Calculated properties

Within DFT (r2SCAN), a (010) slab of CuLaSi3Y [No. 69] (CuSi3-terminated, with LaY beneath) is found to have a work function φ of 5.0 eV.